First-principles data

* Hf3AlN [Cmcm], Pb substituting for Hf (14-fold site), 1 in 18: r2SCAN+rVV10+SOC density of electronic states g(E) within roughly 0.4 eV on either side of the Fermi level 0.503 states/eV per atom